Calculated properties

According to r2SCAN, ScCuS2 (11-20) (P3m1, trigonal) (slab thickness = 5.6 Å) has an ionization energy of 5.10 eV. According to PBEsol, monoclinic GaAlO3 has a volume of 9.9 Å³ per atom. According to vdW-DF2, an atomically thin sheet of 4H-GaSe (4L) (remark: doubtful) has an electron affinity χ of 4.34 eV. Experiment gives GaSe (phase not stated) an electron affinity of 3.35 eV. At the HSE06 level, Pb incorporated on the Al sublattice (site 3 of 3) in InAl3O6 (R3, rhombohedral) (1 out of 12) shows a theoretical largest energy gap near the Fermi level of 2.228 eV, a theoretical occupied-unoccupied gap of 0.886 eV, a total magnetization of the cell of 0.988 μ_B and a max. atomic spin moment m_s of 0.242 μ_B.